Simulation summary

Cd2CuO2Cl2 (No. 139) by DFT (LDA) → lowest zone-centre optic mode frequency (negative when imaginary) -129.5 cm⁻¹
Ta3Mn3Sb2 (No. 25) by PET-OMat-S (machine-learned potential) → lowest zone-centre optic mode frequency (negative when imaginary) 52.54 cm⁻¹
luzonite AlGa3As4 (P-43m) by DFT (LDA) → lowest zone-centre optic mode frequency (negative when imaginary) 69.45 cm⁻¹
Ge5Si3 (P3m1), -0.8% uniaxial strain along [11-20] by GFN1-xTB (tight binding) → lowest zone-centre optic mode frequency (negative when imaginary) 47.12 cm⁻¹
Zr3As (No. 194) by PET-OMAD-S (machine-learned potential) → lowest zone-centre optic mode frequency (negative when imaginary) 13.36 cm⁻¹
LiMg2Pt (No. 225), +0.5% biaxial strain parallel to (001) by DFT-PBEsol → lowest zone-centre optic mode frequency (negative when imaginary) 161.3 cm⁻¹
zirconium nitride (No. 194) by DFT-PBE → lowest zone-centre optic mode frequency (negative when imaginary) 172.0 cm⁻¹
Li2NCl (No. 187) by PET-MAD-S 1.6 (machine-learned potential) → lowest zone-centre optic mode frequency (negative when imaginary) 49.65 cm⁻¹
SrLaGaO4 (I4mm) by MACE-MPA-0 (machine-learned potential) → lowest zone-centre optic mode frequency (negative when imaginary) 73.82 cm⁻¹
In3Ga3P2As4 (Pm) by MACE-MPA-0 (machine-learned potential) → lowest zone-centre optic mode frequency (negative when imaginary) 46.07 cm⁻¹
MnFeNi2 (No. 119) by MEAM (force field) → lowest zone-centre optic mode frequency (negative when imaginary) 183.5 cm⁻¹
ordered Ga0.5Al0.5P (No. 156) by DFT-PBE → lowest zone-centre optic mode frequency (negative when imaginary) 66.96 cm⁻¹